With r2SCAN+U shifted to the HSE06 gap, we obtain for CsGeVF6 [#1] an E_onset (direct absorption, α = 1/μm) of 5.73 eV, a theoretical absorption onset energy minus bandgap of 1.95 eV, an E_onset (direct absorption, α = 10/μm) of 7.21 eV, an α_dir(589 nm) of 0.00 per μm and an ideal solar conversion efficiency of a 0.5 micron thick PV cell without phonon-assisted absorption of 0.0 %.

Calculations on Rb2TlZnCl5 [#140] with r2SCAN shifted to the HSE06 gap+SOC yield an E_onset (direct absorption, α = 1/μm) of 4.69 eV, a theoretical absorption onset energy minus bandgap of 0.00 eV, an E_onset (direct absorption, α = 10/μm) of 4.84 eV, an α_dir(589 nm) of 0.00 per μm and an ideal solar conversion efficiency of a 0.5 micron thick PV cell without phonon-assisted absorption of 0.0 %.

With r2SCAN+rVV10 shifted to the HSE06 gap, we obtain for C4H5ON2Br [#2] an E_onset (direct absorption, α = 1/μm) of 5.14 eV, a theoretical absorption onset energy minus bandgap of 0.08 eV, an E_onset (direct absorption, α = 10/μm) of 5.29 eV, an α_dir(589 nm) of 0.00 per μm and an ideal solar conversion efficiency of a 0.5 micron thick PV cell without phonon-assisted absorption of 0.0 %.

With r2SCAN+U shifted to the HSE06 gap, we obtain for TlCrMoF6 [#15] an E_onset (direct absorption, α = 1/μm) of 4.31 eV, a theoretical absorption onset energy minus bandgap of 0.49 eV, an E_onset (direct absorption, α = 10/μm) of 7.19 eV, an α_dir(589 nm) of 0.00 per μm and an ideal solar conversion efficiency of a 0.5 micron thick PV cell without phonon-assisted absorption of 0.1 %.

With r2SCAN+rVV10 shifted to the HSE06 gap, we obtain for C11H7BF9N3 [#4] an E_onset (direct absorption, α = 1/μm) of 5.11 eV, a theoretical absorption onset energy minus bandgap of 0.01 eV, an E_onset (direct absorption, α = 10/μm) of 5.12 eV, an α_dir(589 nm) of 0.00 per μm and an ideal solar conversion efficiency of a 0.5 micron thick PV cell without phonon-assisted absorption of 0.0 %.

Calculations on FrK4F5 [#12] with r2SCAN shifted to the HSE06 gap yield an E_onset (direct absorption, α = 1/μm) of 7.59 eV, a theoretical absorption onset energy minus bandgap of 0.18 eV, an E_onset (direct absorption, α = 10/μm) of 8.27 eV, an α_dir(589 nm) of 0.00 per μm and an ideal solar conversion efficiency of a 0.5 micron thick PV cell without phonon-assisted absorption of 0.0 %.

Calculations on SrBeF4 (strontium fluoroberyllate) [#14] with r2SCAN shifted to the HSE06 gap yield an E_onset (direct absorption, α = 1/μm) of 10.14 eV, a theoretical absorption onset energy minus bandgap of 0.15 eV, an E_onset (direct absorption, α = 10/μm) of 10.82 eV, an α_dir(589 nm) of 0.00 per μm and an ideal solar conversion efficiency of a 0.5 micron thick PV cell without phonon-assisted absorption of 0.0 %.

Calculations on Fr3LaF6 [#12] with r2SCAN shifted to the HSE06 gap yield an E_onset (direct absorption, α = 1/μm) of 7.67 eV, a theoretical absorption onset energy minus bandgap of 0.61 eV, an E_onset (direct absorption, α = 10/μm) of 8.80 eV, an α_dir(589 nm) of 0.00 per μm and an ideal solar conversion efficiency of a 0.5 micron thick PV cell without phonon-assisted absorption of 0.0 %.